Q: What does r2SCAN meta-GGA give for substitutional Pb on the Si site in β-trisilicon tetranitride (spin magnetic moments of 1 and 0 μB in charge states -1 and -2, respectively) (remark: one charge is never the lowest (negative U); it has rearranged away from the named sites; such energies were too low in their lab check)?
A: The vertical emission energy for radiative capture of an electron by the defect in charge state -1 is 0.43 eV, the vertical defect-to-conduction-band transition energy, initial charge -2 is 3.99 eV, the vertical PL energy, valence band hole captured by the defect at q = -2 is 1.00 eV and the vertical optical transition energy for hole ionization at q = -1 is 4.56 eV.

Task: estimate the HSE06 hybrid DFT result for Se on O's site in monoclinic HfO2 [P21/c] (on the O site with 3 Hf neighbours at a mean 2.08 Å, net spin 1 μB at charge +1 and 0 μB at charge 0) (remark: it has rearranged away from the named sites; one charge is never the lowest (negative U); such energies were too low in their lab check).
Answer: vertical emission energy for radiative capture of an electron by the defect in charge state +1 2.49 eV and vertical defect-to-conduction-band transition energy, initial charge 0 4.75 eV

Q: What does HISS give for substitutional Li on the Ga site in gallium(III) nitride (spin magnetic moments of 1 and 0 μB in charge states -1 and -2, respectively) (remark: such values missed their lab check)?
A: The vertical emission energy for radiative capture of an electron by the defect in charge state -1 is 1.55 eV, the vertical defect-to-conduction-band transition energy, initial charge -2 is 3.30 eV, the vertical PL energy, valence band hole captured by the defect at q = -2 is 0.76 eV and the vertical optical transition energy for hole ionization at q = -1 is 2.51 eV.

Task: estimate the DD-r2SCAN result for Sb on Al's site in alpha-Al2O3 [R-3c] (net spin 1 μB at charge +1 and 0 μB at charge 0) (remark: one charge is never the lowest (negative U); such values missed their lab check).
Answer: vertical emission energy for radiative capture of an electron by the defect in charge state +1 3.20 eV, vertical defect-to-conduction-band transition energy, initial charge 0 6.43 eV, vertical PL energy, valence band hole captured by the defect at q = 0 3.72 eV and vertical optical transition energy for hole ionization at q = +1 6.95 eV

Task: estimate the HISS result for substitutional Te on the O site in quartz (silicon dioxide) [P3221, #154] (total magnetic moment 2 μB for q = +2 and 1 μB for q = +1, metastable configuration at q = +2) (remark: such values missed their lab check).
Answer: vertical emission energy for radiative capture of an electron by the defect in charge state +2 4.89 eV and vertical optical transition energy for hole ionization at q = +2 4.09 eV

Task: estimate the DD-r2SCAN result for substitutional Co on the Zr site in baddeleyite (zirconium oxide) (spin magnetic moments of 5 and 4 μB in charge states +2 and +1, respectively) (remark: the same atoms are lower as another defect; the spin is unsure; such values missed their lab check).
Answer: vertical emission energy for radiative capture of an electron by the defect in charge state +2 3.92 eV

Q: What does r2SCAN meta-GGA give for a Be interstitial defect in elemental silicon (spin magnetic moments of 0 and 1 μB in charge states +2 and +1, respectively) (remark: such energies were too low in their lab check)?
A: The vertical emission energy for radiative capture of an electron by the defect in charge state +2 is 0.64 eV, the vertical defect-to-conduction-band transition energy, initial charge +1 is 0.75 eV and the vertical optical transition energy for hole ionization at q = +2 is 0.13 eV.

Q: What does HSE06 hybrid DFT give for substitutional Mo on the Si site in 4H-carborundum (Si(k) site, total magnetization 0 μ_B (q = +2) and 1 μ_B (q = +1)) (remark: such energies were too low in their lab check)?
A: The vertical emission energy for radiative capture of an electron by the defect in charge state +2 is 2.26 eV, the vertical defect-to-conduction-band transition energy, initial charge +1 is 2.92 eV, the vertical PL energy, valence band hole captured by the defect at q = +1 is 0.22 eV and the vertical optical transition energy for hole ionization at q = +2 is 0.88 eV.